Calculated properties

formula & space group & case & theory & valence band maximum below the vacuum level [eV] \\
\hline
Ba2HfO4 & I4/mmm & (001) surface, 6.7 Å film & DFT-PBEsol & 3.76 \\